Computed values

Within r²SCAN+rVV10, R-3m MoB2 (10-14) covered by Pm-3m NiAl (110) is found to have a W_sep of 3.14 J m-2, a shortest interatomic distance across the interface of 2.02 Å and a ΔΦ (film relative to the substrate) of 0.0474 eV.

Within r²SCAN+rVV10, Cd(0001) on PbF2(111) (fluorite structure) (remark: this method failed a lab check: a work of adhesion's change between two substrates) is found to have a W_sep of 0.420 J m-2, an adhesion energy W_ad (capped at twice the metal's surface energy) of 0.423 J m-2 and a Young's contact angle of 94.6 degrees.

the Fd-3m Mg2GeO4 (110)/I4/mcm SrS2 (112) interface was studied in r²SCAN+rVV10 with HSE06 band edges, where its band offset VBM(film) − VBM(substrate) equals -3.23 eV and its band offset CBM(film) − CBM(substrate) equals -0.360 eV.

Sc/GaSb (110) was studied in r2SCAN, where its areal energy density of the interface equals -2.24 J m-2.